Simulation summary

Q: What does r²SCAN+rVV10 give for the reaction AlMe3 → AlMe2* + Me* (AlMe3 = trimethylaluminium) at a full inhibitor layer of (dimethylamino)trimethylsilane (bound by SiMe3(NMe2) + H* → SiC3H9* + C2H7N; 2.7 per nm²), less one molecule per cell, on amorphous Al2O3 surface bearing 7.2 OH groups per nm² (1.11 nm² surface unit cell) (remark: not checked against measurements; one patch of a glass that a learned potential made; the slab has a lower form)?
A: The ΔE_rxn (separated reactants → adsorbed products) is 0.03 eV.

Task: estimate the optB88-vdW//rev-vdW-DF2 result for the reaction MoI2* + H* → MoI* + HI* on Mo(110) (remark: this method puts whole depositions too far uphill; a bond is so stretched that an adsorbate may be little more than its pieces).
Answer: reaction energy for separately adsorbed reactants and products 2.36 eV